Crystal	Case	Theory	Remark	Stable charge state at the a-Al2O3 VBM [e]	Defect charge state with the Fermi level at the conduction band edge of amorphous Al2O3 [e]
hydrogen interstitial close to the amorphous Al2O3/amorphous SiO2 interface	2.6 Å into the amorphous Al2O3 from interface 1, bonded to 1 O at charge +1, bonded to 2 Al at charge -1	r2SCAN	one site in one model; shallow levels aren't counted; its depth differs with its charge	1	-1